We ran PBEsol ΔSCF on r2SCAN geometries on O on S's site next to Ta on Mo's site in 2H-MoS2 (P63/mmc) (2H polytype, at the measured lattice, charge -1, atom: Mo with 1 O at 2.08 Å and 5 S at 2.39 to 2.42 Å, 2.1 Å from the defect) (remark: such values missed their lab check, which had only other elements) and found that its Mo 3d binding energy shift with respect to the pristine bulk is -0.27 eV.
We ran PBEsol ΔSCF on HSE06+D3(BJ) geometries on a Mo atom (bonded to 5 S at 2.36 to 2.38 Å; 2.4 Å from the defect's centre; 3.0 Å into the monolayer MoS2 from the other interface) at an S vacancy (charge 0; 1.6 Å into the monolayer MoS2 from the interface) in a stack of amorphous Al2O3 on monolayer MoS2 (remark: atoms' shifts narrowly missed their lab check; one small model of the interface) and found that its defect-induced shift in the Mo 3d binding energy of the same atom is -0.12 eV, its initial-state part of the defect-induced Mo 3d BE shift (same atom, with vs. without the defect) is -0.02 eV and its final-state term of ΔEB(Mo 3d) relative to the same atom in the defect-free model is -0.10 eV.